First-principles data

AuBa₂ [R-3m]; isotropic Eliashberg theory in PBEsol; superconducting temperature by isotropic Eliashberg theory: 0.0 K
In₈RhLa₂ [P4/mmm]; isotropic Eliashberg theory in PBEsol; superconducting temperature by isotropic Eliashberg theory: 0.0 K
BiPbPdBa [Cmcm]; isotropic Eliashberg theory in PBEsol; superconducting temperature by isotropic Eliashberg theory: 1.7 K
Li₂BC [R3m]; isotropic Eliashberg theory in PBEsol; superconducting temperature by isotropic Eliashberg theory: 0.0 K
SnBa [Cmcm]; isotropic Eliashberg theory in PBEsol; superconducting temperature by isotropic Eliashberg theory: 0.0 K
AlCuLi₂ [F-43m]; isotropic Eliashberg theory in PBEsol; superconducting temperature by isotropic Eliashberg theory: 0.1 K
HgNi [Pm-3m]; isotropic Eliashberg theory in PBEsol; superconducting temperature by isotropic Eliashberg theory: 0.0 K
SnCaH [P4/nmm]; isotropic Eliashberg theory in PBEsol; superconducting temperature by isotropic Eliashberg theory: 0.2 K
CuLi₃ [Pm-3m]; isotropic Eliashberg theory in PBEsol; superconducting temperature by isotropic Eliashberg theory: 0.4 K
PdRhZrSc [F-43m]; isotropic Eliashberg theory in PBEsol; superconducting temperature by isotropic Eliashberg theory: 3.9 K
Nb5W [Cmmm]; isotropic Eliashberg theory in PBEsol; superconducting temperature by isotropic Eliashberg theory: 8.5 K
Ru₂ReNb₃ [P-3m1]; isotropic Eliashberg theory in PBEsol; superconducting temperature by isotropic Eliashberg theory: 24.0 K
MoNb₂ZrN₄ [P-6m2]; isotropic Eliashberg theory in PBEsol; superconducting temperature by isotropic Eliashberg theory: 0.2 K
PbSc₃C [Pm-3m]; isotropic Eliashberg theory in PBEsol; superconducting temperature by isotropic Eliashberg theory: 0.0 K
Zr2As3Se [P4mm]; isotropic Eliashberg theory in PBEsol; superconducting temperature by isotropic Eliashberg theory: 0.0 K
Ir₂BaBP [P4/nmm]; isotropic Eliashberg theory in r2SCAN; superconducting temperature by isotropic Eliashberg theory: 3.6 K
Tc₇MoZr₂Sc₂ [R3m]; isotropic Eliashberg theory in r2SCAN; superconducting temperature by isotropic Eliashberg theory: 13.9 K
ordered BaGa₁.₅Al₀.₅ [Cm]; isotropic Eliashberg theory in PBEsol; superconducting temperature by isotropic Eliashberg theory: 0.0 K
Hf₂NH [P3m1]; isotropic Eliashberg theory in PBEsol; superconducting temperature by isotropic Eliashberg theory: 0.0 K
PtZr₆Sb₂ [P-62m]; isotropic Eliashberg theory in PBEsol; superconducting temperature by isotropic Eliashberg theory: 0.2 K
Zr₂Te [P4/nmm]; isotropic Eliashberg theory in PBEsol; superconducting temperature by isotropic Eliashberg theory: 0.0 K
In₄Tl₄IrAc₂ [P4/mmm]; isotropic Eliashberg theory in PBEsol; superconducting temperature by isotropic Eliashberg theory: 0.2 K
Zn₂Ir [P4/mmm]; isotropic Eliashberg theory in PBEsol; superconducting temperature by isotropic Eliashberg theory: 0.0 K; vs experimental value: Zn2Ir (phase not stated): superconducting temperature 0.78 K
SnThH [Cmcm]; isotropic Eliashberg theory in PBEsol; superconducting temperature by isotropic Eliashberg theory: 2.3 K